First-principles data

compound & symmetry & system & theory & result \\
\hline
PtRu₂ & C2/c & - & revPBE & density of states within about 0.2 eV of the Fermi energy 1.087 states/eV per atom \\
MoZr₃N₄ & Cmmm & at 12 gigapascals & GGA-PBEsol & lattice constant a 6.215 Å; cell parameter along the b axis 8.858 Å; c 3.152 Å; mass per unit volume 8.146 g cm⁻³; average nearest-neighbor distance ⟨dNN⟩ 2.208 Å; shortest bond length from Zr to its first coordination sphere 2.202 Å \\
SnTiBa₂O₆ & P4/mmm & - & HSE & calculated Eg (direct) 3.454 eV \\
ZnCd₂SeTe₂ & P3m1 & (101̄0) biaxial strain, ε = -0.8% & GGA-PBEsol & c 21.46 Å; mass per unit volume 5.792 g cm⁻³; average nearest-neighbor distance ⟨dNN⟩ 2.637 Å; shortest bond length from Cd to its first coordination sphere 2.621 Å; maximum first-shell Cd–neighbour separation r_max 2.798 Å; lattice strain perpendicular to the (101̄0) planes 0.817 % \\